r²SCAN+D3(BJ) predicts that a freestanding sheet of SnZrS4 (P2/m) (layer count 2) has a mean nearest-neighbour distance of 2.554 Å, a height difference Δz between the highest and lowest atoms of 8.836 Å and an average interlayer distance d of 5.920 Å.

DFT (PBEsol) gives the (1 0 0) surface plane of RuSrBaO4 (I4mm) (film thickness 3.9 Å) a mean nearest-neighbour distance of 2.114 Å, a slab thickness d between the centres of the outermost atoms of 2.748 Å and a shortest nearest-neighbor distance of 1.922 Å.

DFT (PBEsol) gives the (11-20) surface plane of Al5Ag2 (R-3m) (film thickness 7.2 Å) a mean nearest-neighbour distance of 2.718 Å, a slab thickness d between the centres of the outermost atoms of 5.684 Å and a shortest nearest-neighbor distance of 2.683 Å.

DFT (PBEsol) predicts that the (0 0 1) surface plane of B1 germanium carbide (film thickness 10.9 Å) has a mean nearest-neighbour distance of 2.136 Å, a slab thickness d between the centres of the outermost atoms of 8.581 Å and a shortest nearest-neighbor distance of 2.124 Å.